Formula & Symmetry & Case & Functional & Remark & Result \\
\hline
amorphous In-Ga-Zn oxide (In:Ga:Zn = 10:1:1) & - & O atom (bonded to 3 In; 2.95 Å from the defect) at an O vacancy holding one H (charge +1; as H on metal; the missing O was bonded to 4 In; nearest metals In at 2.2 Å, In at 2.2 Å, In at 2.5 Å, In at 3.1 Å and Zn at 3.4 Å) & HSE06 on r²SCAN geometries & such values missed their lab check; a learned potential made the glass & ¹⁷O quadrupole coupling C_Q (eQV_zz/h) 4.79 MHz \\
an isolated pair of neutral Sc and Cr atoms & - & lowest electronic state found & scalar-relativistic r²SCAN & - & HOMO energy at 1.8 Å -3.69 eV; HOMO energy at 2 Å -3.29 eV \\
gaseous GeH2(PH3) & - & name: dihydrido(phosphine)germanium & ωB97X-D3(BJ) & - & central atom–ligand distance d(Ge–H) 1.588 Å; Ge-P internuclear distance 2.403 Å; H–Ge–H valence angle 93 °; angle between the Ge–H and Ge–P bonds 84 ° \\
Mo(110) slab with a CH3O adsorbate layer & - & 1.12 nm² surface supercell & rev-vdW-DF2 & the surface itself rearranges; at best metastable in rev-vdW-DF2; a forced packing, past saturation & integral formation energy per adsorbate at 13.4 nm⁻² coverage, vs. CH4(g), H2O(g) and H2(g) 0.79 eV \\
cleavage of free Ir(CO)(PF3)⁺ into Ir(PF3) and CO with the charge remaining on Ir(PF3) & - & - & ωB97M-V//ωB97X-D3(BJ) & not checked against measurements; includes a large, rough spin-orbit shift & energy change on dissociation at 0 K 1.93 eV \\
amorphous HfO2 with 6.7 OH per nm² & - & O atom (bonded to H and O; accepting an H bond from O, donating an H bond to O) of intact adsorbed H2O2, coverage 0.84 per nm² & r²SCAN ΔSCF on r²SCAN+rVV10 geometries & its lab check passed, but had no case like this; one small patch, and a learned potential made the glass; less sure, as electrons probably drifted into a level that the hole pulls down & E_B(O 1s) (adsorbate-free surface E_vac = 0, calibrated to one experimental line) 537.92 eV; ΔE_B(O 1s) relative to the substrate line 3.57 eV; final-state contribution to the O 1s core-level shift relative to the substrate peak 1.19 eV \\
β-Si3N4(0001) surface terminated with 6.0 NH2 and 6.0 NH per nm² & - & band of the symmetric N-H stretch of weakly hydrogen-bonded NH2 bonded to Si (5 modes per cell) at the reacting site before the step Mo(CO)6 → Mo(CO)5* + CO, 1.5 nm² supercell & r²SCAN+rVV10 & such values missed their lab check in r2SCAN+rVV10 & intensity-weighted band center in the harmonic approximation 3499 1/cm; ω_harm (D in place of H) 2529 1/cm \\
amorphous InGaZnO4 with 6.9 OH per nm² & - & reaction O-H* + MoO2Cl2 → O-MoOCl2(OH)*, 1.16 nm² cell & optB88-vdW//r²SCAN+rVV10 & r2SCAN+rVV10 missed its lab check on barriers; a lower path may exist; one patch of a glass that a learned potential made; the adsorbed molecule has a nearly broken bond; the slab has a lower form & barrier height measured from the adsorbed state 0.76 eV \\
decomposition of surface-bound CH3NC(CH3)NCH to surface-bound CH3NC(CH3)NC and hydrogen adatom on Rh(111) & - & - & harmonic transition-state theory on rev-vdW-DF2 & this method missed its lab check on barriers; no saddle, as the path falls straight to the products & 200 °C forward rate constant, log10(k/s⁻¹) 8.0; 300 °C forward rate constant, log10(k/s⁻¹) 8.9; 400 °C forward rate constant, log10(k/s⁻¹) 9.6; log10 of the backward rate constant in site⁻¹ s⁻¹ at 300 °C and unit coverages 5.7 \\
amorphous 2:2:1 indium-gallium-zinc oxide & - & O atom (bonded to 2 In and 1 Ga; 3.40 Å from the defect) at interstitial H (charge -1; as H on metal; nearest metals In at 1.8 Å, In at 2.1 Å, Ga at 3.3 Å, Zn at 3.4 Å and In at 3.6 Å) & r2SCAN & such values missed their lab check; a learned potential made the glass; usually not the lowest form at this charge & ¹⁷O quadrupole coupling C_Q (eQV_zz/h) 5.62 MHz; quadrupolar asymmetry parameter η_Q 0.86 \\
rhombohedral Rh3InPbS2 & R-3m, #166 & after r2SCAN structural relaxation & r²SCAN+SOC + Boltzmann transport with a constant mean free path & not checked against measurements & transverse orbital magnetoresistance Δρ/ρ at Bλ = 100 T nm (averaged over three axes) 1.2 %; transverse orbital magnetoresistance Δρ/ρ at Bλ = 1000 T nm (averaged over three axes) 62 %; longitudinal Lorentz-force magnetoresistance Δρ/ρ_0 (three-axis mean, B × mean free path = 100 T nm) 0.24 %; longitudinal Lorentz-force magnetoresistance Δρ/ρ_0 (three-axis mean, B × mean free path = 1000 T nm) 4.7 % \\
TiN/o-ZrO2/TiN stack in short circuit ((001)-oriented Pca2_1 film, Ti-terminated (111) electrodes) & - & 6 cation layers thick, TiN (NaCl structure) strained to the film's in-plane lattice, single-domain state, abrupt interfaces, polarization zero at cubic fluorite & r²SCAN+rVV10 & the same calculation in HSE06 missed its lab check; the film is so thin that its interfaces distort its middle & electron Schottky barrier height with polarization pointing away from the interface 0.64 eV; n-type Schottky barrier with polarisation pointing towards the interface 0.35 eV; p-type Schottky barrier with polarisation pointing away from the interface 3.71 eV; hole Schottky barrier height with polarization pointing toward the interface 4.00 eV \\